[LAK] Ca2AgSi3 (space group Fmmm, #69), palladium atom occupying a silver lattice site, 1 in every 4 substituted (remark: doubtful: it includes the strain energy of another functional's geometry): substitutional energy = -1.45 eV